Computed values

When monoclinic RbGaCr₂O₈ (C2/m, No. 12) is calculated with r2SCAN shifted to the HSE06 gap, the direct absorption onset at α = 1 μm⁻¹ is 3.92 eV, the calculated onset–gap separation (E_onset − E_gap) is 0.16 eV, the direct absorption onset at α = 10 μm⁻¹ is 4.03 eV, the absorption coefficient at 589 nm from direct transitions is 0.00 per μm and the ideal PCE at 0.5 μm absorber thickness (direct transitions only) is 0.1 %. We ran r2SCAN shifted to the HSE06 gap on orthorhombic La₃InO₆ (Cmc2₁, No. 36) and found that its direct absorption onset at α = 1 μm⁻¹ is 4.46 eV, its calculated onset–gap separation (E_onset − E_gap) is 0.18 eV, its direct absorption onset at α = 10 μm⁻¹ is 4.92 eV, its absorption coefficient at 589 nm from direct transitions is 0.00 per μm and its ideal PCE at 0.5 μm absorber thickness (direct transitions only) is 0.0 %.